Calculated properties

Cu2AlBSe4 (I-42m) by HSE06 hybrid DFT -> calculated minimum direct energy gap 1.70 eV, theoretical density 5.16 g cm⁻³, decomposition energy ΔE_d (compound minus competing phases) 55 meV atom⁻¹
RbPbF3 (R3c) by HSE06 hybrid DFT -> calculated minimum direct energy gap 5.68 eV, calculated fundamental gap including spin–orbit effects 4.66 eV
MoTeS (P63mc) by HSE06+D3 -> calculated minimum direct energy gap 1.85 eV, theoretical density 7.29 g cm⁻³, decomposition energy ΔE_d (compound minus competing phases) 48 meV atom⁻¹
Bi2CdSnO6 (R3) by HSE06 hybrid DFT -> calculated minimum direct energy gap 4.40 eV, theoretical density 8.38 g cm⁻³, decomposition energy ΔE_d (compound minus competing phases) 48 meV atom⁻¹
SrGeF4 (P4/nmm) by HSE06 hybrid DFT -> calculated minimum direct energy gap 5.32 eV
Rb2ZrSCl4 (P4/mmm) by r2SCAN meta-GGA -> calculated minimum direct energy gap 2.79 eV
PbZnTe2 (P3m1) by HSE06 hybrid DFT -> calculated minimum direct energy gap 1.57 eV
CsCuS4 (C2/c) by HSE06 hybrid DFT -> calculated minimum direct energy gap 2.30 eV
Li2MgGeSe4 (I-4) by HSE06 hybrid DFT -> calculated minimum direct energy gap 3.17 eV
CdO (P63/mmc) by HSE06 hybrid DFT -> calculated minimum direct energy gap 1.37 eV, theoretical density 6.95 g cm⁻³ [experiment: CdO (Fm-3m): density = 8.15 g/cm³ (293 K, crystalline); CdO (rocksalt, Fm-3m): smallest direct gap = 2.3 eV (optical band gap)]
Ge5Te4I2 (C2) by HSE06 hybrid DFT -> calculated minimum direct energy gap 0.99 eV
W2MoSe6 (P-62m) by HSE06 hybrid DFT -> calculated minimum direct energy gap 1.84 eV
ICl (Aem2) by r2SCAN+rVV10 -> calculated minimum direct energy gap 1.72 eV
RbYO2 (P63/mmc) by HSE06 hybrid DFT -> calculated minimum direct energy gap 5.42 eV, theoretical density 5.03 g cm⁻³, decomposition energy ΔE_d (compound minus competing phases) -97 meV atom⁻¹
TlIF (C2/m) by HSE06 hybrid DFT -> calculated minimum direct energy gap 2.63 eV
B2P2O7F2 (C2) by HSE06 hybrid DFT -> calculated minimum direct energy gap 8.66 eV